Ga3Al2N3As2 [R3m]
functional: MACE-MPA-0 (machine-learned potential)
remark: without LO-TO splitting
highest phonon wavenumber at q = 0 (without LO–TO splitting): 627 cm^-1

Al1 In1 N4 Sc2 [No. 8]
functional: GGA-PBE
remark: without LO-TO splitting
highest phonon wavenumber at q = 0 (without LO–TO splitting): 630 cm^-1

Al1 Cu2 O4 Sc1 [No. 12]
functional: GGA-PBEsol
remark: without LO-TO splitting
highest phonon wavenumber at q = 0 (without LO–TO splitting): 720 cm^-1

rock-salt CaTe [Fm-3m], +2% uniaxial strain along [001]
functional: GGA-PBEsol
remark: without LO-TO splitting
highest phonon wavenumber at q = 0 (without LO–TO splitting): 166 cm^-1